DFT results

r2SCAN run on InGaZnO₄ in a low-density amorphous state at 5.53 g/cm³, Ga atom (bonded to 4 O; 3.27 Å from the defect) at an O vacancy holding one H (charge -1; as H on metal; the missing O was bonded to 1 Ga and 3 Zn; nearest metals Zn at 2.0 Å, Ga at 2.2 Å, Zn at 2.5 Å, Zn at 2.5 Å and Zn at 2.7 Å) (remark: not checked against measurements; a learned potential made the glass; it may ionize in a larger cell; metals trap two of the electrons, and in HSE06 such forms are almost never as stable as charge +1; without the cell's charged background, about 0.2 eV higher per unit of positive charge; with the core hole its sign may differ) finished: initial-state gallium 1s core-electron binding energy minus its mean value in the film without defects = 0.39 eV, initial-state contribution to the Ga 1s binding energy shift, referenced to the same atom with no defect present = 0.39 eV